r2SCAN + spin-orbit coupling run on HgIn4P4S [R3m], p-type transport (remark: The undoped crystal's own electrons and holes change the coefficient by 10 μV/K or more up to 10¹⁸ per cm³ at 900 K, and the second set's often at heavier doping and lower temperature too. Those values hang on the gap, and on giving electrons and holes the same relaxation time. r2SCAN usually makes a gap too narrow. HSE06 gives these bands a gap of 1.16 eV) finished: Seebeck coefficient (1e+18 cm⁻³ doping, 600 K) = 587 uV/K, Seebeck coefficient (1e+19 cm⁻³ doping, 600 K) = 391 uV/K, Seebeck coefficient (1e+20 cm⁻³ doping, 600 K) = 209 uV/K, Seebeck coefficient (1e+21 cm⁻³ doping, 600 K) = 86 uV/K
r2SCAN and r2SCAN+rVV10 run on BiS2 [C2/m] finished: highest polar longitudinal optical phonon frequency = 300 cm⁻¹
r2SCAN run on SrAl2Ge2O8 [P-3] finished: root-mean-square displacement of Sr along one axis at 298 K = 0.095 Å, root-mean-square displacement of Al along one axis at 298 K = 0.078 Å, root-mean-square displacement of Ge along one axis at 298 K = 0.076 Å, root-mean-square displacement of O along one axis at 298 K = 0.104 Å
r2SCAN run on Pb4Zr2Ta2O13 [P1] finished: Raman shift of the strongest line = 133 cm⁻¹, percentage of the total Raman spectral area in the strongest line = 15, Raman scattering efficiency of the most intense mode = 390 ×10⁻⁹ per cm per sr, differential Raman cross section per unit volume summed over all lines = 2600 ×10⁻⁹ per cm per sr, Tr(ε_∞)/3 = 5.48
r2SCAN + spin-orbit coupling run on ordered SnSe0.25S0.75 [Pm], electrons in the conduction band (remark: The undoped crystal's own electrons and holes change the coefficient by 10 μV/K or more up to 10¹⁸ per cm³ at 900 K, and the second set's often at heavier doping and lower temperature too. Those values hang on the gap, and on giving electrons and holes the same relaxation time. r2SCAN usually makes a gap too narrow. HSE06 gives these bands a gap of 0.99 eV) finished: max. power factor/τ (Seebeck magnitude ≥ 100 μV/K, T = 300 K) = 4.7 ×10¹⁰ W/(m K² s), max. power factor/τ (Seebeck magnitude ≥ 100 μV/K, T = 600 K) = 44 ×10¹⁰ W/(m K² s)
r2SCAN run on Ag2SiS3 [Cmc2_1] finished: largest squared electromechanical coupling factor for thickness-shear vibration = 6.2 %, maximum effective transverse piezoelectric stress constant of a clamped thin film = 0.35 C m⁻², maximum piezoelectric energy-harvesting figure of merit (FOM) = 1.6 GPa
r2SCAN run on LaYCu2O2S2 [P4mm] finished: root-mean-square displacement of La along one axis at 0 K = 0.033 Å, root-mean-square displacement of Y along one axis at 0 K = 0.037 Å, root-mean-square displacement of Cu along one axis at 0 K = 0.059 Å, root-mean-square displacement of O along one axis at 0 K = 0.054 Å, root-mean-square displacement of S along one axis at 0 K = 0.053 Å
r2SCAN run on Bi4Nb2O11 [P-1] (remark: without LO-TO splitting) finished: maximum zone-center phonon frequency (no LO-TO splitting) = 871 cm⁻¹
HSE06 run on Ca2AlCrO5 [Ima2] finished: electronic dielectric constant = 3.56, optical index n = 1.89, linear birefringence = 0.084, normal-incidence reflectance below the band gap = 0.094, electronic polarizability volume = 11.6 Å³ per formula unit
r2SCAN run on Bi3O4Cl [C2/c] finished: vib. free energy (50 K) = 44 meV per atom, vib. free energy (100 K) = 39 meV per atom, vib. free energy (200 K) = 20 meV per atom, vib. free energy (298 K) = -9 meV per atom, vib. free energy (600 K) = -136 meV per atom, vib. free energy (1000 K) = -362 meV per atom
r2SCAN run on BaMg5Si3 [Cmcm], 300 K finished: frequency at which the normalised accumulated lattice thermal conductivity reaches 50% = 59 cm⁻¹, frequency at which the normalised accumulated lattice thermal conductivity reaches 90% = 221 cm⁻¹
r2SCAN run on PbTi2O6 [C2/m] finished: Tr(ε_∞)/3 = 6.50, isotropic average of the static dielectric tensor = 31.4, mean polar phonon frequency = 76 meV, average phonon energy ⟨ħω⟩ = 45 meV
r2SCAN + spin-orbit coupling run on NaCa2IO6 [P21/c], electrons finished: (PF/τ)_max (300 K) = 3.3 ×10¹⁰ W/(m K² s), (PF/τ)_max (600 K) = 8.6 ×10¹⁰ W/(m K² s), (PF/τ)_max (900 K) = 14 ×10¹⁰ W/(m K² s)
r2SCAN run on NaCaSiO3(OH) [P2_1] finished: energy above the convex hull = 0.0 meV per atom, atomisation energy per atom = 5.32 eV atom⁻¹, crystallographic density D_x = 2.80 g/cm3
HSE06 + spin-orbit coupling run on AuCdSb [F-43m], holes finished: Seebeck coefficient (1e+18 cm⁻³ doping, 900 K) = 7 uV/K, Seebeck coefficient (1e+19 cm⁻³ doping, 900 K) = 7 uV/K, Seebeck coefficient (1e+20 cm⁻³ doping, 900 K) = 7 uV/K, Seebeck coefficient (1e+21 cm⁻³ doping, 900 K) = 9 uV/K
r2SCAN run on Ca3Sc2Si3O12 [Ia-3d] finished: Fröhlich α (electrons) = 2.73, electron polaron binding energy E_p = 217 meV, electron-polaron mass m_pol = 1.6 m₀, Fröhlich coupling constant α for holes = 4.17, binding energy of the hole polaron = 339 meV, average LO phonon energy = 77 meV